Crystal & Symmetry & Case & observed & Functional & Remark & Energy of formation [eV per atom] \\
\hline
As$_{3}$BiCd$_{2}$Pb$_{2}$ & C2 & - & - & r2SCAN+rVV10 & - & 0.0 \\
CN$_{3}$TiW$_{3}$ & Amm2 & - & - & HSE & - & -0.6 \\
cubic rubidium hexabromotellurate & - & - & - & GGA-PBEsol & - & -1.2 \\
Al$_{2}$IrPt & P4/mmm & - & - & GGA-PBEsol & - & -0.9 \\
In2SbBi & I-42d & - & - & r²SCAN & - & -0.2 \\
Heusler ScPd2Sn & Fm-3m & - & - & r2SCAN+SOC & - & -0.9 \\
O$_{8}$Si$_{3}$Ti & Pmmm & - & - & GGA-PBEsol & - & -2.8 \\
La$_{4}$Se$_{3}$Sn & I4/mmm & - & - & MACE-MPA-0 (machine-learned potential) & - & -1.7 \\
CaN$_{3}$Ti$_{2}$ & Immm & - & - & DFT-LDA & doubtful: it includes the strain energy of another functional's geometry & -1.8 \\
YRhTe & F-43m & - & - & GGA-PBEsol & - & -1.1 \\
Hf$_{3}$N$_{4}$Ru & Cmmm & - & - & r²SCAN & - & -1.3 \\
BaF$_{3}$Fr & R3c & - & - & GGA-PBEsol & - & -3.3 \\
As$_{3}$GaIn$_{2}$ & P3m1 & - & - & HSE & - & -0.4 \\
F$_{6}$LiNaTi & P312 & - & - & PET-MAD-S 1.6 (machine-learned potential) & - & -3.5 \\
dimolybdenum carbide & P-3m1 & - & Mo2C (phase not stated): formation enthalpy -10.9 kcal/mol (298 K) & LAK & doubtful: it includes the strain energy of another functional's geometry & -0.1 \\
Ag$_{2}$Ru$_{5}$ & I4/mmm & - & - & r²SCAN & - & 0.2 \\
CrRu$_{3}$ & Pm-3m & - & - & GGA-PBEsol & - & 0.1 \\
MoReS$_{4}$ & Amm2 & - & - & r2SCAN+rVV10 & doubtful: it includes the strain energy of another functional's geometry & -0.7 \\
ordered Sn$_{0.125}$Ge$_{0.875}$ & I-42m & - & - & BEEF-vdW & - & 0.0 \\
NaLiAl2O4 & R-3m & 2 + 2 superlattice & - & TM & doubtful: it includes the strain energy of another functional's geometry & -2.7 \\
In3GaAs3Bi & R3m & - & - & HSE & doubtful: it includes the strain energy of another functional's geometry & -0.3 \\
CdPtNiPb & F-43m & - & - & GGA-PBEsol & - & 0.0 \\
PtSi$_{2}$ & Fm-3m & - & - & GGA-PBEsol & - & -0.5 \\
CdMg$_{2}$O$_{6}$Zn$_{3}$ & P3m1 & - & - & HSE & - & -1.8 \\
MgS$_{2}$TeZn$_{2}$ & Imm2 & - & - & GGA-PBEsol & - & -0.8 \\
AgAuInZn & F-43m & - & - & GGA-PBEsol & - & -0.1 \\
Ti4Cd3Hg & I4/mmm & - & - & GGA-PBEsol & - & 0.0 \\
ordered CdSe$_{0.8}$Te$_{0.2}$ & R3m & - & - & r2SCAN-L & - & -0.7 \\
C$_{4}$Si$_{2}$VW & P3m1 & - & - & rev-vdW-DF2 & doubtful: it includes the strain energy of another functional's geometry & 0.1 \\
MoZnSb & I4mm & - & - & GGA-PBEsol & - & 0.1 \\
potassium tellurite & P321 & - & - & r2SCAN+D3(BJ) & - & -1.7 \\
CaIn$_{5}$Pd & P4/mmm & - & - & PET-OMat-S (machine-learned potential) & - & -0.4 \\